Computed values

Y2Si2O7 (P21/m), +1% biaxial strain in the (001) plane
functional: r2SCAN
distance from O to its farthest first-shell neighbor: 1.679 Å
strain perpendicular to the (001) plane: -0.672 %

PdO₂F₂ (P1̄)
functional: r²SCAN+D3(BJ)
distance from O to its farthest first-shell neighbor: 1.293 Å

C₁₂H₄I₄O₂S₄ (P1̄), +0.5% biaxial strain in the (100) plane
functional: r²SCAN+rVV10
distance from O to its farthest first-shell neighbor: 1.239 Å
strain perpendicular to the (100) plane: -0.331 %

C₇H₈O₂Te (P1̄), +1.5% uniaxial strain along [010]
functional: HSE06+D3
distance from O to its farthest first-shell neighbor: 1.423 Å
⟨ε_⊥⟩: -0.300 %